Mo4S3Se4Te [Cm], -1.6% uniaxial strain along [010] by GFN1-xTB (tight binding) → hole mass (harmonic mean over directions) 2.176 m_e
C5 Si4 Sn1 [P3m1] by DFT (PBEsol) → hole mass (harmonic mean over directions) 0.600 m_e